{"compound": "CuCd2GaTe4", "space_group": "I-42m", "method": "DFT (LDA)", "mean atomic volume [Å3/atom]": 30}
{"compound": "CdInTi10", "space_group": "C2/m", "method": "DFT-HSE06", "bulk elastic modulus [GPa]": 114}